DFT results

Task: estimate the GLLB-SC result for rhombohedral CaBaPI (#160).
Answer: electron effective mass 0.52 m_e

Task: estimate the LDA result for orthorhombic MgNa2BrClI2 (#71).
Answer: electron effective mass 0.46 m_e